r2SCAN meta-GGA predicts that Li7O2F3 (space group P3m1) has a volume of 8.9 Å³/atom.
r2SCAN meta-GGA gives UPtIn (space group P-62m) a volume of 22.3 Å³/atom.
r2SCAN+rVV10 gives Cs2PbBrF6 (space group C2/m) a volume of 23.0 Å³/atom.
GGA-PBE predicts that EuRuAl2 intermetallic (space group Cmcm) has a volume of 20.3 Å³/atom.
HSEsol gives the sodium bismuth telluride NaBiTe2 (space group I4/mcm) a volume of 32.5 Å³/atom.
r2SCAN+rVV10 predicts that lutetium tellurate (space group P2_1/c) has a volume of 13.1 Å³/atom.
GGA-PBEsol gives YMgAl (space group R-3m) a volume of 22.2 Å³/atom.
GGA-PBE gives Zr2TaC2H2 (space group R-3m) a volume of 10.8 Å³/atom.